First-principles data

Formula	Case	Method	Remark	Result
InGaZnO4 with an amorphous structure	Zn atom (neighbours O at 1.94, 1.95, 1.95 and 2.26 Å; nearest metal Zn at 3.15 Å; 2.22 Å from the defect) at an O vacancy (charge +2; the missing O was bonded to 2 Ga and 1 Zn; nearest metals Ga at 2.1 Å, Zn at 2.2 Å, Ga at 2.6 Å, Zn at 3.0 Å and In at 3.2 Å)	LAK on r2SCAN geometries	such values missed their lab check; a learned potential made the glass	quadrupole coupling C_Q of ⁶⁷Zn 28.2 MHz; field-gradient asymmetry η 0.07
S-segregated Rh(111)/wz-AlN(000-1) coincidence interface, N-terminated	interfacial solute density of one atom per 0.75 nm², 4:3 surface cells in coincidence at 30°, AlN side strained by -0.1% and -0.1%	DFT-PBEsol	the same calculation in r2SCAN missed its lab check; an idealized interface, with no sites tried inside the AlN	Rice-Wang change in the work of separation per solute atom (negative if embrittling) (solute on the Rh fracture surface) -1.82 eV
CO on Co(0001)	-	RPBE//rev-vdW-DF2	the same calculation in rev-vdW-DF2 missed its lab check	adsorption energy (negative if bound) -1.22 eV; formation energy (against CH4(g), H2O(g) and H2(g)) 1.49 eV
the reaction AlH(CH3)2* → AlH(CH3)* + CH3* on Al-terminated γ-TiAl(110)	-	harmonic transition-state theory on rev-vdW-DF2	this method missed its lab check on barriers; only an estimate, as no saddle converged	log10 of the forward rate constant in s⁻¹ (200 °C) 9.3; log10 of the forward rate constant in s⁻¹ (300 °C) 9.9; log10 of the forward rate constant in s⁻¹ (400 °C) 10.3; log10 of the backward rate constant in s⁻¹ (300 °C, per site at unit coverages) 9.8; log10 of the reaction probability per collision from the gas (300 °C) 0.0
bare Mo(110)	reaction MoO2Cl2 → MoO2Cl* + Cl* at a full inhibitor layer of acetic acid (bound by AcOH → C2H3O* + O* + ½ H2; 3.9 per nm²), less one molecule per cell,, 1.54 nm² cell	r2SCAN+rVV10	-	reacting Mo-Cl distance at the transition state (shorter of two) 2.47 Å; reacting Mo-Cl distance at the transition state (longer of two) 3.63 Å
amorphous HfO2 surface with an OH density of 6.7 nm⁻²	reaction C4H10O3P* + H2O → BuPO3H2 + OH* at a full inhibitor layer of butylphosphonic acid (bound by BuPO3H2 + OH* → PC4H10O3* + H2O; 3.3 per nm²), 1.19 nm² slab cell, gas phase at 10 Pa	transition-state theory on HSE06-D3(BJ)//r2SCAN+rVV10	r2SCAN+rVV10 missed its lab check on layers' densities and losses; includes a rearrangement of the surface; one patch of a glass that a learned potential made; the loss may only thin the layer; the saddle may be that of another motion	log10 of the net rate per site in s⁻¹, ignoring competing reactions (150 °C) -18.3; log10 of the net rate per site in s⁻¹, ignoring competing reactions (250 °C) -13.0; log10 of the net rate per site in s⁻¹, ignoring competing reactions (350 °C) -9.4; log10 of the net rate per site in s⁻¹, ignoring competing reactions (450 °C) -6.8
breaking of the Si-O bond in a cluster model of SiO2, Si(OSiH3)2(OH)-OSiH3, on reaction with H3PO4 in the aqueous phase	3 additional explicit water molecules, 1 M etchant, associative mechanism	PBE0-D3(BJ)/SMD//B3LYP-D4	this method missed its lab check	Gibbs energy of the reactant complex relative to the separated reactants (25 °C) 18.8 kJ/mol; Gibbs energy of the intermediate relative to the separated reactants (adduct, 25 °C) 74.2 kJ/mol; Gibbs energy of the second transition state relative to the separated reactants (Si-O breaks, 25 °C) 75.9 kJ/mol; Gibbs energy of the product complex relative to the separated reactants (25 °C) 26.6 kJ/mol
Ruddlesden-Popper-type Sr2TiO4	pseudomorphic (001) layer, equibiaxial strain -1%, crystal symmetry I4/mmm	DFT-PBEsol	not checked against measurements	strain energy relative to the stress-free cell 16.7 meV per formula unit; mean in-plane stress (positive if tensile) -2.9 GPa
O-adsorbed TiN(100) (θ = 2.8 O/nm², initially adsorbate-free surface)	removal of one surface atom as TiO(g), 0.71 nm² supercell	r2SCAN+rVV10	not checked against measurements; a rebuilt layer, which a real surface needn't reach; an upper bound	removal energy (at the easiest site found, with any ligands taken from the surface) 7.02 eV
amorphous SiO2 with 1.4 × 10¹⁴ free OH groups/cm²	etch step (*O)SiF3 + HF(g) + H2O(g) → *OH + H2O(g) + SiF4(g) (HF breaking the last Si-O back bond, with H2O as the proton's relay; once the site has reacted with 2 HF), Si site with initial Si-F bond lengths of 1.56, 1.57 and 1.58 Å and Si-O of 1.59 Å, cleavage of the 1.59 Å bond, 1.45 nm² surface cell	HSE06-D3(BJ)//r2SCAN+rVV10 with a ωB97M-V cluster correction	r2SCAN+rVV10 missed its lab check on barriers; a higher saddle may lie on the way; a lower adsorbed state, with the proton already passed, may exist; one patch of a glass that a learned potential made; one site of one small amorphous model; the saddle covers only a later part of the step; the surface is metastable, as it has a lower form	activation barrier (from the adsorbed state) 1.15 eV; overall barrier (largest rise from any state to a later one, desorption included) 1.63 eV
amorphous In-Ga-Zn-O (In:Ga:Zn = 1:4:1)	Ga atom (bonded to 4 O at 1.81 to 1.92 Å), defect-free, melt-quenched sample 2	LAK on r2SCAN geometries	such values missed their lab check; a learned potential made the glass	quadrupole coupling C_Q of ⁷¹Ga 19.9 MHz
Si-O bond breaking by HF2⁻(aq) in SiO2 modeled as a Si(OH)F2-OSiH3 cluster	2 additional explicit water molecules, 1 M etchant, associative mechanism	B3LYP-D4/C-PCM	this method missed its lab check	Gibbs energy rise at 25 °C (between the two points that set ωB97M-V's barrier) 30.0 kJ/mol